Calculated properties

Task: estimate the r²SCAN result for a non-defective Si-O bond near the SiO2-on-Si0.5Ge0.5(001) interface (Si0.5Ge0.5 strained to Si) (0.8 Å into the amorphous SiO2 from interface 1, total charge 0, reaction: among the atoms of Si-O + H2O, a step that breaks O-H and forms Si-O, Si-O and O-H) (remark: one path at one site in one model; a more direct path may be much lower; not checked against measurements).
Answer: E_TS − E_IS 2.17 eV and backward barrier 0.82 eV

Task: estimate the HSE06 result for a near-interface Ga dangling bond with three N back-bonds at SiO2 on both polar faces of GaN (0.7 Å into the GaN from interface 1, the Ga face, (0001), of GaN against SiO2, total charge 0, reaction: among the atoms of Ga-H + NH3, a step that breaks Ga-H and N-H and forms Ga-N and H-H) (remark: one path at one site in one model; a more direct path may be much lower; not checked against measurements).
Answer: E_TS − E_IS 1.63 eV and backward barrier 0.36 eV

Q: What does HISS give for a regular As-As bond near the interface of Al2O3 on As-terminated GaAs(001) (1.0 Å into the GaAs from interface 1, the upper As-terminated (001) face of GaAs against Al2O3, total charge 0, reaction: As-As + NH3 → As-NH2 + H-As) (remark: one path at one site in one model; not checked against measurements)?
A: The E_TS − E_IS is 2.32 eV.

Task: estimate the r²SCAN result for a non-defective O atom near the HfO2/Si(001) interface (0.0 Å into the Si from interface 1, the upper (001) face of Si against HfO2, total charge +1, reaction: H in a bond of the channel → H on the interface's O) (remark: one path at one site in one model; an end point may not be fully relaxed; not checked against measurements).
Answer: E_TS − E_IS 1.73 eV

Q: What does HSE06+D3(BJ) give for a dangling bond on an O atom bonded to two Hf, near the interface between amorphous HfO2 and 1L WSe2 (1.2 Å into the amorphous HfO2 from interface 2, total charge 0, reaction: O-H + H′2 → O-H′ + HH′) (remark: one path at one site in one model; an end point may not be fully relaxed; more than one step, with one saddle converged; the path dips below its start; not checked against measurements)?
A: The E_TS − E_IS is 1.02 eV.

Task: estimate the HSE06 result for a Ge dangling bond (backed by three Ge) near the interface of GeO2 on Ge(001) (0.9 Å into the Ge from interface 1, total charge 0, reaction: Ge-H + NH3 → Ge-NH2 + H2) (remark: one path at one site in one model; a route with other bond changes is lower; an end point may not be fully relaxed; not checked against measurements).
Answer: E_TS − E_IS 1.88 eV and backward barrier 1.66 eV

Task: estimate the r²SCAN result for a regular O atom near the interface of SiO2 on Si0.75Ge0.25(001) strained to Si (0.5 Å into the amorphous SiO2 from interface 1, total charge +1, reaction: H in a bond of the channel → H on the interface's O) (remark: one path at one site in one model; the reactants have a lower arrangement; not checked against measurements).
Answer: E_TS − E_IS 1.45 eV and reaction energy ΔE_r (E_FS − E_IS) 0.20 eV

Task: estimate the r²SCAN+rVV10 result for an O vacancy near the interface of monoclinic HfO2(001) on amorphous SiO2 (0.8 Å into the monoclinic HfO2 from interface 2, total charge 0, reaction: among the atoms of the O vacancy + H2, a step that forms Hf-H) (remark: one path at one site in one model; a more direct path may be much lower; the start was held apart, and is no minimum; a doubtful saddle; no saddle lies above both ends; not checked against measurements).
Answer: E_TS − E_IS 0.00 eV

Task: estimate the r²SCAN result for a Ge3≡Ge• dangling bond near the HfO2/Ge(001) interface (0.7 Å into the Ge from interface 2, the lower (001) face of Ge against HfO2, total charge 0, reaction: Ge-H + HF → Ge-F + H2) (remark: one path at one site in one model; an end point may not be fully relaxed; more than one step, with one saddle converged; the path dips below its start; HSE06 and r2SCAN have different tops; not checked against measurements).
Answer: E_TS − E_IS 1.36 eV

Task: estimate the HISS result for a near-interface In dangling bond back-bonded to two As and two O atoms at Al2O3 on In-terminated InAs(001) (1.0 Å into the InAs from interface 1, the upper cation-terminated (001) face of InAs against Al2O3, total charge 0, reaction: In-H → bare In + H in a nearby bond) (remark: one path at one site in one model; the bonds that change differ from those named; an end point may not be fully relaxed; more than one step, with one saddle converged; the path dips below its start; HSE06 and r2SCAN have different tops; not checked against measurements).
Answer: E_TS − E_IS 1.42 eV

Q: What does HISS give for a Si dangling bond (backed by two Si and one O) near the interface of Al2O3 on Si(001) (0.6 Å into the Si from interface 2, the lower (001) face of Si against Al2O3, total charge 0, reaction: Si-H → H in one of that atom's back bonds) (remark: one path at one site in one model; the same calculation in HSE06 missed its lab check)?
A: The E_TS − E_IS is 2.29 eV, the backward barrier is 0.10 eV and the reaction energy ΔE_r (E_FS − E_IS) is 2.19 eV.

Task: estimate the HISS result for an O-vacancy defect near the SiO2/Si(001) interface, structure 3 (0.9 Å into the Si from interface 1, total charge +1, reaction: Si-H-Si → Si-Si + H on a nearby anion) (remark: one path at one site in one model; not checked against measurements).
Answer: E_TS − E_IS 2.01 eV, backward barrier 1.19 eV and reaction energy ΔE_r (E_FS − E_IS) 0.81 eV

Q: What does HISS give for intact Al–O bond near the amorphous Al2O3/amorphous SiO2 interface (0.6 Å into the amorphous Al2O3 from interface 1, total charge 0, reaction: among the atoms of Al-O + HF, a step that breaks Al-O, Al-O, Al-F and O-H and forms Al-F, Al-F, O-H and O-H) (remark: one path at one site in one model; a more direct path may be much lower; not checked against measurements)?
A: The E_TS − E_IS is 2.62 eV and the backward barrier is 2.27 eV.

Q: What does HISS give for a C dangling bond (backed by three Si, a C adatom over a second-layer C) near the interface of nitrided SiO2 on the polar faces of 4H-SiC (0.5 Å into the amorphous SiO2 from interface 1, the Si face, (0001), of 4H-SiC against nitrided SiO2, total charge +1, reaction: C-H → bare C + H in a nearby bond) (remark: one path at one site in one model; a route with other bond changes is lower; the bonds that change differ from those named; an end point may not be fully relaxed; more than one step, with one saddle converged; the same calculation in HSE06 missed its lab check)?
A: The E_TS − E_IS is 2.74 eV.

Q: What does HISS give for an In dangling bond (backed by two P and one O) near the interface of Al2O3 on In-terminated InP(001) (0.5 Å into the InP from interface 1, the upper cation-terminated (001) face of InP against Al2O3, total charge 0, reaction: In• + HCl → In-Cl + H) (remark: one path at one site in one model; the released atom ends up bonded, not free; a higher saddle may be missing; not checked against measurements)?
A: The E_TS − E_IS is 0.78 eV.

Task: estimate the HISS result for regular In–O bond, near-interface, Al2O3 on In0.5Ga0.5As(001) with cation termination (0.5 Å into the amorphous Al2O3 from interface 1, the upper cation-terminated (001) face of In0.5Ga0.5As against Al2O3, total charge 0, reaction: among the atoms of In-O + HF, a step that breaks In-O and F-H and forms O-H) (remark: one path at one site in one model; a more direct path may be much lower; not checked against measurements).
Answer: E_TS − E_IS 0.03 eV and backward barrier 1.21 eV